Simulation summary

trigonal tellurium in P3_121, Pt at an interstitial site (Pt_i) by r2SCAN+rVV10 => nearest-neighbour Pt–Te distance, charge state 0 2.54 Å
ordered Mg0.75Cd0.25Te in P-43m, Pt at an interstitial site (Pt_i), ordered phase of the alloy by HSE06 hybrid DFT => nearest-neighbour Pt–Te distance, charge state +2 2.47 Å, nearest-neighbour Pt–Te distance, charge state +1 2.52 Å